At the PET-MAD-S 1.6 (machine-learned potential) level, BeAg2SnS4 [I-42m] shows a shear modulus (Hill average) of 23.14 GPa, a Young's modulus (Hill average) of 61.68 GPa, an elastic constant C11 of 74.51 GPa, an elastic constant C12 of 55.17 GPa, an elastic constant C13 of 48.45 GPa and an elastic constant C33 of 103.3 GPa.
According to rVV10, C₁₆H₂₄F₄CuN₂ [C2] has a shear modulus (Hill average) of 6.14 GPa, a Young's modulus (Hill average) of 16.33 GPa, a largest spin moment on one atom of 0.683 μB and a Poisson's ratio (Hill average) of 0.330.
According to DFT-LDA, 1T-VSe₂ [P-3m1] (under 0.5 GPa) (remark: doubtful) has a shear modulus (Hill average) of 38.85 GPa, a Young's modulus (Hill average) of 95.06 GPa, an elastic constant C11 of 177.1 GPa, an elastic constant C12 of 38.98 GPa, an elastic constant C13 of 30.33 GPa and an elastic constant C33 of 52.09 GPa.
At the GGA-PBEsol level, B4N2PAs [Cm] shows a shear modulus (Hill average) of 152.7 GPa, a Young's modulus (Hill average) of 367.1 GPa, a Poisson's ratio (Hill average) of 0.202, a Vickers hardness (empirical estimate) of 23.05 GPa, a longitudinal speed of sound in a polycrystal of 10.10 km/s and a transverse speed of sound in a polycrystal of 6.169 km/s.
According to GGA-PBEsol, TiSiO₄ [F-43m] has a shear modulus (Hill average) of 25.95 GPa, a Young's modulus (Hill average) of 72.47 GPa, an elastic constant C11 of 139.4 GPa, an elastic constant C12 of 105.1 GPa and an elastic constant C44 of 34.20 GPa.
At the GGA-PBEsol level, NaBa2O6At [Fm-3m] shows a shear modulus (Hill average) of 47.79 GPa, a Young's modulus (Hill average) of 119.7 GPa, an elastic constant C11 of 154.8 GPa, an elastic constant C12 of 43.34 GPa and an elastic constant C44 of 43.14 GPa.
At the MACE-MPA-0 (machine-learned potential) level, Co₂WGe₃ [P-4m2] shows a shear modulus (Hill average) of 59.23 GPa, a Young's modulus (Hill average) of 157.9 GPa, an elastic constant C11 of 236.5 GPa, an elastic constant C12 of 107.3 GPa, an elastic constant C13 of 116.5 GPa and an elastic constant C33 of 270.1 GPa.
At the SevenNet-l3i5 (machine-learned potential) level, Al4NbC5 [I4/m] shows a shear modulus (Hill average) of 77.42 GPa, a Young's modulus (Hill average) of 206.8 GPa, an elastic constant C11 of 298.3 GPa, an elastic constant C12 of 150.4 GPa, an elastic constant C13 of 165.6 GPa and an elastic constant C33 of 329.1 GPa.